Calculated properties

When the second transition state in the aqueous cleavage of the Ge-N bond of Ge(OH)3-NHGeH3 (a cluster model of germanium oxynitride) by water (3 further explicit waters, in pure water, associative path; at this point: Ge-N breaks) is calculated with ωB97M-V/SMD//B3LYP-D4, the Ge–N(leaving group) Wiberg bond index is 0.05, the partial charge on the central Ge from IAO population analysis is 1.77 e and the IAO-derived partial atomic charge on the N being displaced is -0.96 e.